Simulation summary

## Ge4 V1 W1 (110) (P4/mmm), 9.3 Å thick film
HSE results
magnetic moment per atom: 0.4 μB/atom